Computed values

Q: What does DFT (PBEsol) give for Na2FrAsSe4 in #121?
A: The compression modulus is 19 GPa.

Task: estimate the BEEF-vdW result for HgMg4S2Se3 in #160.
Answer: average volume per atom 26.3 A^3/atom

Task: estimate the DFT (r2SCAN) result for Mn2SiMoC4 in #156.
Answer: net magnetic moment μ 0.78 μB per atom

Task: estimate the hybrid DFT (HSE06) result for NbHfZrN3 in #156 ((0001) plane strained biaxially by -1.5%).
Answer: N(E) within ~0.2 eV of E_F 0.276 states/eV per atom, strain energy 8.823 meV atom⁻¹ and average in-plane normal stress (+ tensile, − compressive) -7.675 GPa

Q: What does AM05 give for Au2SiSe3 in #9?
A: The theoretical min. direct gap is 1.227 eV.

Task: estimate the hybrid DFT (HSE06) result for Cd4S3Te in #8 ([100] axis strained uniaxially by -1%).
Answer: cell parameter a 15.65 Å, b lattice parameter 4.302 Å, length of lattice vector c 7.400 Å, density ρ 5.053 g/cm3, nearest-neighbor distance averaged over all atoms 2.585 Å and minimum first-shell distance around S 2.537 Å

Task: estimate the hybrid DFT (HSE06) result for Ca3NSb in #194.
Answer: theoretical min. direct gap 1.526 eV

Q: What does DFT (PBEsol) give for PbSrS2 in #123 (remark: doubtful)?
A: The total (electronic + ionic) dielectric constant is 84.2.

Task: estimate the r²SCAN+D3(BJ)-ATM result for ZnSrSO5 in #15.
Answer: orientationally averaged effective hole mass (harmonic average) 2.243 m₀

Q: What does DFT-LDA give for ZrHfPbBaO6 in #8 (remark: doubtful: it includes the strain energy of another functional's geometry)?
A: The E_form is -3.31 eV/atom.

Q: What does DFT (PBEsol) give for MgZnO2 in R3m (-2% biaxial strain in the (0001) plane) (remark: without LO-TO splitting)?
A: The top zone-centre optical mode is 560 cm⁻¹.

Task: estimate the DFT (r2SCAN) result for Ba2Cd2Cu4ZnHg in C222.
Answer: polycrystalline P-wave velocity 3.046 km s⁻¹, polycrystalline transverse sound velocity 1.341 km s⁻¹ and elastic Debye temperature θ_D 159.8 K

Task: estimate the PBEsol+U result for PdNiBa2O6 in #164.
Answer: average volume per atom 13.8 A^3/atom

Task: estimate the DFT (r2SCAN) result for In3BPSb3 in #160.
Answer: average volume per atom 28.5 A^3/atom

Task: estimate the AM05 result for NiCaSiGe2 in #107.
Answer: E_form -0.49 eV/atom

Task: estimate the hybrid DFT (HSE06) result for AgSn3 in P4/mmm.
Answer: theoretical energy gap 0.00 eV

Task: estimate the DFT (r2SCAN) result for AgTiHf2 in #123.
Answer: density ρ 10.90 g/cm3, nearest-neighbor distance averaged over all atoms 2.981 Å, cell parameter a 3.096 Å, length of lattice vector c 8.149 Å and avg. NN distance at the Ti site (8 neighbors) 2.972 Å

Q: What does DFT-LDA give for CdCuOS in P4/nmm (+1.5% biaxial strain in the (100) plane)?
A: The N(E) within ~0.2 eV of E_F is 0.273 states/eV per atom.

Q: What does hybrid DFT (HSE06) give for zircon-type VLuO4 (6 GPa)?
A: The theoretical energy gap is 4.53 eV.
In experiments on VLuO4 (I41/amd) at ambient pressure, the band gap is 3.8 eV (single crystal).

Q: What does SevenNet-0 (machine-learned potential) give for Al3Ni2Ru in #123?
A: The average volume per atom is 12.6 A^3/atom.

Task: estimate the r²SCAN+rVV10 result for MoPt2S6 in C2/m.
Answer: E_form -0.51 eV/atom

Q: What does DFT (r2SCAN) give for Cd3Zn3S2Se4 in P3m1?
A: The average volume per atom is 24.6 A^3/atom.

Task: estimate the GFN1-xTB (tight binding) result for In2Al2NP3 in Amm2 (-4.5% biaxial strain in the (001) plane).
Answer: average volume per atom 20.7 A^3/atom

Task: estimate the PET-MAD-S 1.6 (machine-learned potential) result for Al4InTi5 in #123.
Answer: compression modulus 109 GPa